DFT results

According to DFT-PBEsol, antipolar orthorhombic Pbca Hf$_{0.5}$Zr$_{0.5}$O$_{2}$ with a titanium cation fraction of 9.38% (stress-free, one quasi-random Zr15Hf14Ti3O64 cell) (remark: not checked against measurements) has an energy relative to the polar Pca21 phase of -8.5 meV per formula unit.
According to DFT-r2SCAN, cleavage through a sheet of Te on Al sites in the (111) plane of cubic aluminum in #225 (3.63 Te per nm² or 1 per 4 primitive cells of the plane, neutral cell, cut between atomic planes 2.30 Å apart, with Te on the relaxed surface after cleaving) has a Bader charge of Te of -1.22 e, a shortest Te-Al distance of 2.698 Å and a height of Te above the outermost host atom of 1.40 Å.
At the PBEsol ΔSCF on r2SCAN+rVV10 geometries level, a C atom (in C11H24N3Zr; bonded to 3 H and N; C-N 1.47 Å; one of 4 alike) of reacted ZrCp(NMe2)3 (turned into C11H24N3Zr (with H from the slab, on O)) on amorphous SiO2 with 4.1 OH per nm² (coverage 0.69 per nm²) (remark: not checked against measurements; one small patch, and a learned potential made the glass; the surface is metastable, as it has a lower form; other products may be lower) shows a core-level C 1s binding-energy shift (relative to C bonded to 3 H and N in gaseous ZrCp(NMe2)3) of -0.19 eV.
According to ωB97M-V//ωB97X-D3(BJ), ReF$_{2}$⁻ formation by electron attachment to gas-phase ReOF$_{2}$ with loss of a neutral oxygen atom (remark: not checked against measurements) has a thermochemical threshold energy at 0 K of 4.68 eV.
At the r2SCAN-D4/SMD//B3LYP-D4 with 12 explicit outer waters level, the aqueous complexation reaction [In(H$_{2}$O)$_{6}$]³⁺ + C$_{2}$F$_{3}$O$_{2}$⁻ = [In(C$_{2}$F$_{3}$O$_{2}$)(H$_{2}$O)$_{5}$]²⁺ + H$_{2}$O (ligand, in any protonation state: trifluoroacetate) (remark: the same calculation in ωB97M-V/SMD missed its lab check; the method's mean absolute error on like measurements is 1.9 log units) shows a log10 of the binding constant at 25 °C of 2.3.
At the scalar-relativistic r2SCAN level, an isolated neutral Sb–Te atom pair (lowest electronic state found) shows a highest occupied orbital energy (1.4 Å apart) of -2.96 eV, a highest occupied orbital energy (1.5 Å apart) of -3.10 eV, a highest occupied orbital energy (1.6 Å apart) of -3.23 eV, a highest occupied orbital energy (1.8 Å apart) of -3.51 eV, a highest occupied orbital energy (2 Å apart) of -3.83 eV and a highest occupied orbital energy (2.2 Å apart) of -4.17 eV.
At the rev-vdW-DF2 level, an antiparallel bilayer of CdI2-type CaCl2 on InSe sliding from AbbA BaC to AbbA CbA stacking (sites lettered from the bottom, anions in capitals, strained to a common lattice) (remark: not checked against measurements; sensitive to the choice of valence shells) shows an interlayer binding energy (in AbbA BaC stacking) of 11.98 meV/Å², a sliding barrier (out of AbbA BaC stacking) of 17.65 meV per unit cell, a sliding barrier per area (out of AbbA BaC stacking) of 1.244 meV/Å², a sliding barrier (out of AbbA CbA stacking) of 13.88 meV per unit cell and a peak interlayer shear stress (out of AbbA BaC stacking) of 258 MPa.
According to DFT (LDA), Sc-doped wurtzite GaN with Sc on 50% of cation sites ((0001) film at 0% biaxial strain, one quasi-random Ga24Sc24N48 cell, uniform polarization reversal through the layered hexagonal structure) (remark: the same calculation in r2SCAN+rVV10 missed its lab check; real films switch at far lower fields) has an intrinsic coercive field from the path's steepest slope (forward) of 14.0 MV/cm and an intrinsic coercive field from the path's steepest slope (backward) of 13.9 MV/cm.